Calculated properties

Task: estimate the r2SCAN+U result for EuNiAmSbO6 [F-43m].
Answer: Eu-site μ_spin magnitude (incl. SOC) 6.57 μB, Ni-site μ_spin magnitude (incl. SOC) 1.69 μB, Am-site μ_spin magnitude (incl. SOC) 5.92 μB and total ms (with SOC) 10.82 μB per formula unit